Formula & Symmetry & Case & Functional & Result \\
\hline
monoclinic AlInGa₄As₆ & Cm & - & PBEsol & hole effective mass mh* harmonically averaged over directions 0.079 m_e \\
cubic MgLu₂Al & Fm3̄m & - & LDA & density of electronic states g(E) within roughly 0.2 eV on either side of the Fermi level 0.589 states/eV per atom; avg. Fermi velocity vF 3.910 10⁵ m/s \\
monoclinic Mg₂CdHgTe₄ & Cm & biaxial ε∥ = -0.75%, (001) plane & MACE-MPA-0 (machine-learned potential) & strain energy 0.581 meV per atom; mean in-plane normal stress in the tension-positive convention -0.348 GPa \\
rhombohedral EuHfP₂ & R3̄m & at 1.5 GPa & r2SCAN & magnetic moment 1.7 μB/atom \\
trigonal K₃NaAg₈ & P3m1 & - & PET-OMat-S (machine-learned potential) & lowest ω_opt(Γ) (< 0 if imaginary) 39.11 1/cm \\
TaWS₄ & - & two-dimensional crystal & PBEsol & work function φ 5.8 eV \\
tetragonal CuPt & P4/mmm & +0.75% shear deformation between [100] and [001] & EAM (force field) & strain energy 0.200 meV per atom; stress in shear 0.642 GPa \\
GeSi2O6 & C222 & +3% uniaxial strain along [001], other dimensions held & PBEsol & strain energy 6.583 meV per atom; uniaxial stress (+ tensile, − compressive) 4.940 GPa \\